Computed values

dicalcium nitride (space group #166), (11-20) face, 5.3-Å-thick slab by r2SCAN+rVV10 (remark: doubtful: it includes the strain energy of another functional's geometry) -> surface energy per unit area 1.09 J/m2